DFT results

With HSE12s, we obtain for a (100) slab of Ni2ZrGe2 (space group I4/mmm) (3.8 Å thick) (remark: doubtful: it includes the strain energy of another functional's geometry) a surface energy σ of 1.80 J/m^2.